Task: estimate the r²SCAN with HSE06 band edges result for crystalline TiWN2 on amorphous Al2O3 with 4.5 O/nm² between them (remark: a learned potential made the glass; doubtful).
Answer: hole barrier 3.082 eV